compound & symmetry & functional & remark & surface energy γ [J m⁻²] \\
\hline
(201)-oriented Bi3 S2 Se2 surface & C2/m, #12 & r2SCAN+rVV10 & perhaps lowered by a distortion & 0.27 \\